Q: What does transition-state theory on r2SCAN+rVV10 give for the reaction Si-CH3 + H2S → Si-SH + CH4 of one molecule with one Si-CH3 bond in organosilicate glass (SiCOH) with one methyl group to three Si (modelled as Si30C10O55H30) (at one 1.84 Å bond picked for a low product, with the attacked Si bonded to 3 O and 1 C, and the leaving C to 3 H and 1 Si at angles of 110°, 111° and 112° to the bond) (remark: not checked against measurements; the glass is a bond-switching model; no tunnelling or back reaction)?
A: The log10 of the attempt frequency in s⁻¹ at 25 °C, including the zero-point energy factor is 11.8, the log₁₀ of the elementary-step rate constant in s⁻¹ once the molecule has reached the bond, at 400 °C is -8.4, the log10 of the number of reactions per bond per second at 400 °C when equilibrated with the gas at 1 bar is -11.6, the log10 of the attempt frequency in s⁻¹ at 400 °C, including the zero-point energy factor is 11.3, the log₁₀ of the elementary-step rate constant in s⁻¹ once the molecule has reached the bond, at 900 °C is -0.2 and the log10 of the number of reactions per bond per second at 900 °C when equilibrated with the gas at 1 bar is -4.3.

Q: What does transition-state theory on r2SCAN+rVV10 give for the reaction Si-C + HCl → Si-Cl + H-C of one molecule with one Si-C bond in amorphous SiCN:H with a hydrogen content of 21 at.% (simulation cell Si46N32C26H28) (at one 1.96 Å bond picked for a low transition state and as typical, with the attacked Si bonded to 2 N and 2 C, and the leaving C to 1 H and 3 Si at angles of 106°, 114° and 120° to the bond) (remark: not checked against measurements; the glass is a bond-switching model; no tunnelling or back reaction)?
A: The log10 of the attempt frequency in s⁻¹ at 25 °C, including the zero-point energy factor is 13.8, the log10 of the attempt frequency in s⁻¹ at 400 °C, including the zero-point energy factor is 13.1 and the log10 of the attempt frequency in s⁻¹ at 900 °C, including the zero-point energy factor is 13.0.

Task: estimate the transition-state theory on r2SCAN+rVV10 result for the reaction Si-Si + NH3 → Si-NH2 + H-Si of one molecule with one Si-Si bond in Si52N56H16 model of Si-rich a-SiN:H with 13% hydrogen content (at one 2.37 Å bond picked as typical, with the attacked Si bonded to 2 N and 2 Si, and the leaving Si to 1 H, 2 N and 1 Si at angles of 100°, 114° and 119° to the bond) (remark: not checked against measurements; the glass is a bond-switching model; other bonds change too; the highest of 2 saddles; a higher saddle may lie on the way; no tunnelling or back reaction).
Answer: log10 of the attempt frequency in s⁻¹ at 900 °C, including the zero-point energy factor 10.7

Q: What does transition-state theory on r2SCAN+rVV10 give for the reaction Ge-S + H2S → Ge-SH + H-S of one molecule with one Ge-S bond in non-crystalline GeS2 (at one 2.15 Å bond picked for a low transition state, with the attacked Ge bonded to 3 S, and the leaving S to 2 Ge at an angle of 105° to the bond) (remark: not checked against measurements; a learned potential made the glass; the attacked bond doesn't fully break; no tunnelling or back reaction)?
A: The log10 of the attempt frequency in s⁻¹ at 900 °C, including the zero-point energy factor is 13.3.

Task: estimate the transition-state theory on r2SCAN+rVV10 result for the reaction Si-C + CH3OH → Si-OCH3 + H-C of one molecule with one Si-C bond in amorphous hydrogenated silicon carbide (a-SiC:H) containing 42 at.% hydrogen (Si40C44H60 model) (at one 1.89 Å bond picked for a low product, with the attacked Si bonded to 4 C, and the leaving C to 1 H and 3 Si at angles of 84°, 113° and 116° to the bond) (remark: not checked against measurements; the glass is a bond-switching model; no tunnelling or back reaction).
Answer: log10 of the attempt frequency in s⁻¹ at 900 °C, including the zero-point energy factor 12.4